- Ba2Zn2SiGa (P-6m2): HSE06 hybrid DFT calculated band gap 0.00 eV
- lutetium ruthenium silver carbide Lu2RuAgC (P4/mmm): DFT-LDA calculated band gap 0.00 eV